DFT results

DFT (r2SCAN) run on tetragonal Ti2N (P42/mnm), Zn_i migration finished: μ(Zn) in the lowest-energy state = 0 μB, relaxation volume in the lowest-energy state = 11.6 Å3, nearest zinc-titanium separation in the lowest-energy state = 2.29 Å, nearest zinc-nitrogen separation in the lowest-energy state = 2.65 Å